Computed values

Crystal & Symmetry & Case & Theory & Remark & Core-level Zr 3d binding-energy shift (relative to the perfect crystal) [eV] \\
\hline
monoclinic ZrO2 & P21/c & Sb on Zr's site, charge +1, atom: Zr with 7 O at 2.04 to 2.26 Å, 3.9 Å from the defect & PBEsol ΔSCF on r2SCAN geometries & such values missed their lab check, which had only other elements & 0.31 \\